Crystal & Space group & Case & observed & Method & Remark & Result \\
\hline
AgMgPdSr & R3m, no. 160 & - & - & SevenNet-0 (machine-learned potential) & without LO-TO splitting & highest phonon wavenumber at q = 0 (without LO–TO splitting) 246 cm-1 \\
AgCu2Sn & I-4m2, no. 119 & - & - & LDA & - & E_f 0.06 eV per atom \\
MgBiS2Br & C2/m & - & - & LDA & doubtful & hole effective mass (harmonic mean over directions) 1.088 m₀ \\
AgCu3Pt2 & P4/mmm, no. 123 & - & - & HISS & - & volume 13.9 Å³/atom \\
C54-Si2Ti & - & biaxially strained by -1% in the (010) plane & - & HISS & - & density of states N(E) averaged over approximately E_F ± 0.2 eV 0.262 states/eV per atom \\
ordered Sc0.8In0.2N & I4/m, no. 87 & - & - & PET-OMAD-S (machine-learned potential) & - & C44 143.4 GPa; Poisson's ratio (Hill) 0.222; speed of sound (longitudinal, polycrystalline) 8.425 km/s; speed of sound (shear waves, polycrystal) 5.038 km/s; θ_D^el 737.1 K \\
Br4CaTl2 & C2/m, no. 12 & - & - & HSE06 & - & cell length a 14.62 Å; b-axis lattice constant 4.308 Å; c lattice constant 9.249 Å; mass density 4.985 g/cc; mean nearest-neighbour (NN) spacing 3.007 Å; lattice angle β of the conventional cell 118.5 ° \\
Al4AsSb3 & Amm2 & at 1 GPa & - & DD-RSH-CAM & - & computed E_g^dir 1.070 eV \\
CaScSeTe & R3m, no. 160 & constrained to the CaYTeSe lattice & - & PBEsol & - & ab-plane ρ × λ 16.85 10⁻¹⁶ Ω m²; ρ × λ parallel to the c axis 33.39 10⁻¹⁶ Ω m² \\
BaS4Sn2Sr & P2/m, no. 10 & - & - & PBEsol & - & volume 26.8 Å³/atom \\
Ge2LaO8Ta & I-4, no. 82 & - & - & PET-MAD-S 1.6 (machine-learned potential) & - & lowest zone-center optical phonon frequency (negative if imaginary) 80.83 cm-1; average κ_L at room temperature 3.059 W/(m K); κ_L (⊥ c, 300 K) 3.599 W/(m K); κ_ph ∥ c at room temperature 1.979 W/(m K); direction-averaged lattice contribution to the thermal conductivity at room temperature with every element isotopically pure 3.066 W/(m K) \\
CdNZr2 & Cmcm, no. 63 & - & - & r2SCAN & - & cell length a 3.291 Å; b-axis lattice constant 18.10 Å; c lattice constant 4.572 Å; mass density 7.534 g/cc; mean nearest-neighbour (NN) spacing 2.378 Å \\
K2PRb & Fm-3m, no. 225 & - & - & HSE06 & - & E_f -0.18 eV per atom \\
orthorhombic BCr & - & sheared by +0.75% between the [001] and [010] axes & unstrained BCr (orthorhombic, Bf type, Cmcm): band gap = 0 eV (metallic, no gap) & HSE06 & - & computed band gap E_g 0.00 eV \\
AuSbSn2 & R-3m, no. 166 & biaxially strained by +2% in the (0001) plane & - & r2SCAN & - & lowest zone-center optical phonon frequency (negative if imaginary) 63.36 cm-1 \\
ordered Sn0.125Si0.875 & Cmm2, no. 35 & - & - & GFN1-xTB (tight binding) & - & volume 24.3 Å³/atom \\